Q: What does r2SCAN give for SrCa8Ir2 (C2/m)?
A: The colour parameter L* is 77, the a* value is 2, the CIELAB b* is 4 and the CIELAB chroma C* is 4.

Task: estimate the r2SCAN result for Ti4Ga5Al (P4/m).
Answer: colour parameter L* 76, a* value 1, CIELAB b* 1 and CIELAB chroma C* 2

Task: estimate the r2SCAN result for ScTiCuZn (F-43m).
Answer: colour parameter L* 68, a* value 14, CIELAB b* 3 and CIELAB chroma C* 14

Task: estimate the r2SCAN result for TiAl2Si (I4/mmm).
Answer: colour parameter L* 80, a* value 2, CIELAB b* 0.00 and CIELAB chroma C* 2

Q: What does r2SCAN give for MgHf<sub>2</sub>Rh<sub>4</sub>Zn (R-3m)?
A: The colour parameter L* is 70, the a* value is 21, the CIELAB b* is -2 and the CIELAB chroma C* is 21.

Q: What does r2SCAN give for Ca5Ga4 (C2/m)?
A: The colour parameter L* is 79, the a* value is -3, the CIELAB b* is 5 and the CIELAB chroma C* is 6.

Task: estimate the r2SCAN result for HfTiAs<sub>2</sub> (P-3m1).
Answer: colour parameter L* 69, a* value 3, CIELAB b* -1 and CIELAB chroma C* 3

Task: estimate the r2SCAN result for CaRh<sub>2</sub>Si (P6<sub>3</sub>/mmc).
Answer: colour parameter L* 83, a* value -3, CIELAB b* 4 and CIELAB chroma C* 5

Task: estimate the r2SCAN result for Au<sub>2</sub>PbBi (Amm2).
Answer: colour parameter L* 86, a* value 1, CIELAB b* 3 and CIELAB chroma C* 3

Task: estimate the r2SCAN result for La4P3O4 (Amm2).
Answer: colour parameter L* 54, a* value -2, CIELAB b* -7 and CIELAB chroma C* 8

Q: What does r2SCAN give for Pd<sub>3</sub>Ge<sub>4</sub> (R-3m)?
A: The colour parameter L* is 81, the a* value is 0.00, the CIELAB b* is -1 and the CIELAB chroma C* is 1.

Task: estimate the r2SCAN result for rock-salt LuS.
Answer: colour parameter L* 91, a* value -2, CIELAB b* 27 and CIELAB chroma C* 27

Q: What does r2SCAN give for YHf2Cu4Si4 (Immm)?
A: The colour parameter L* is 76, the a* value is 2, the CIELAB b* is 0.00 and the CIELAB chroma C* is 2.

Q: What does r2SCAN give for Mg<sub>5</sub>InSn<sub>3</sub> (P6<sub>3</sub>/mcm)?
A: The colour parameter L* is 90, the a* value is 1, the CIELAB b* is 0.00 and the CIELAB chroma C* is 1.

Task: estimate the r2SCAN result for Y<sub>2</sub>Pd<sub>3</sub>Au<sub>3</sub> (R32).
Answer: colour parameter L* 76, a* value -1, CIELAB b* 5 and CIELAB chroma C* 5

Task: estimate the r2SCAN result for Rh<sub>6</sub>Ga<sub>2</sub>B (Fm-3m).
Answer: colour parameter L* 84, a* value -1, CIELAB b* 4 and CIELAB chroma C* 4

Q: What does r2SCAN give for La<sub>3</sub>Ag<sub>2</sub>Sn<sub>4</sub> (C2/m)?
A: The colour parameter L* is 75, the a* value is 1, the CIELAB b* is 4 and the CIELAB chroma C* is 4.

Task: estimate the r2SCAN result for Y4GaSiN (Cmcm).
Answer: colour parameter L* 71, a* value 5, CIELAB b* 5 and CIELAB chroma C* 7

Task: estimate the r2SCAN+rVV10 result for BiAs<sub>3</sub> (Pmm2).
Answer: colour parameter L* 84, a* value 0.00, CIELAB b* -3 and CIELAB chroma C* 3

Task: estimate the r2SCAN result for La<sub>2</sub>AgAl<sub>3</sub>Ge<sub>4</sub> (P-4m2).
Answer: colour parameter L* 82, a* value 1, CIELAB b* -1 and CIELAB chroma C* 1

Task: estimate the r2SCAN+rVV10 result for PtBi3 (P21/m).
Answer: colour parameter L* 83, a* value 1, CIELAB b* 4 and CIELAB chroma C* 4

Task: estimate the r2SCAN result for Y2PdIn (P4/mmm).
Answer: colour parameter L* 71, a* value 1, CIELAB b* 7 and CIELAB chroma C* 7

Q: What does r2SCAN give for La<sub>2</sub>Ni<sub>4</sub>InAl (P-3m1)?
A: The colour parameter L* is 79, the a* value is 0.00, the CIELAB b* is 7 and the CIELAB chroma C* is 7.

Q: What does r2SCAN give for TaW<sub>3</sub> (Cmmm)?
A: The colour parameter L* is 79, the a* value is 2, the CIELAB b* is 3 and the CIELAB chroma C* is 4.